r²SCAN+D3(BJ) predicts that rhombohedral BiSnSe3 (No. 148) has a calculated E_g of 0.3 eV. MS-PBEl gives HfRu2Sb2 (I4/mmm) an atomic volume of 20 Å^3/atom.